Calculated properties

We ran r2SCAN meta-GGA on a (001)-oriented Mn2Pd5Cu surface (Cmmm) and found that its surface energy per unit area is 1.70 J/m^2. When a (100)-oriented Hf4TiN4 surface (I4/m) is calculated with DFT (PBEsol), the surface energy per unit area is 2.35 J/m^2. When the (101) surface of GaTaBr8 (Cmcm) is calculated with r2SCAN meta-GGA, the surface energy per unit area is 0.03 J/m^2. When the (21-31) surface of Mn12Ge5 (R32) is calculated with r2SCAN meta-GGA, the surface energy per unit area is 1.28 J/m^2. When a (0001)-oriented KNi2Ga9 surface (P-62m) (no spin) is calculated with r2SCAN meta-GGA, the surface energy per unit area is 0.76 J/m^2. We ran r2SCAN meta-GGA on a (40-3)-oriented WOI2Br surface (C2/m) and found that its surface energy per unit area is 0.04 J/m^2. When the (100) surface of SrCaSi (Pnma) is calculated with r²SCAN+rVV10, the surface energy per unit area is 0.79 J/m^2. When a (041)-oriented LaTe5 surface (Cmcm) is calculated with r²SCAN+D4, the surface energy per unit area is 0.18 J/m^2. We ran r2SCAN meta-GGA on the (001) surface of Hf3GaN (Cmcm) and found that its surface energy per unit area is 2.20 J/m^2. When a (110)-oriented Hg2SeS surface (P-4m2) is calculated with DFT-LDA, the surface energy per unit area is 0.29 J/m^2. When a (010)-oriented Mg2CdSe3 surface (Cmc21) is calculated with r2SCAN meta-GGA, the surface energy per unit area is 0.44 J/m^2. When a (013)-oriented Sc5Pd4Si6 surface (Immm) is calculated with r²SCAN+rVV10, the surface energy per unit area is 1.90 J/m^2. When a (100)-oriented AgPN2 surface (I-42d) is calculated with r2SCAN meta-GGA, the surface energy per unit area is 1.64 J/m^2. When the (10-11) surface of β-MoB2 (R-3m) is calculated with r²SCAN+rVV10, the surface energy per unit area is 3.20 J/m^2. When the (100) surface of Fe9Co7 (Pm-3m) is calculated with r2SCAN meta-GGA, the surface energy per unit area is 3.02 J/m^2. We ran r²SCAN+rVV10 on the (110) facet of phosphorus pentaselenide (P2Se5) (P21/c) and found that its surface energy per unit area is 0.17 J/m^2.